Computed values

formula	space group	functional	Voigt–Reuss–Hill shear modulus [GPa]	Young's modulus (Voigt–Reuss–Hill average) [GPa]	elastic constant C11 [GPa]	elastic constant C12 [GPa]	elastic constant C13 [GPa]
H4NF	P63mc	revPBE+D3(BJ)	4.90	14.01	41.64	31.59	27.73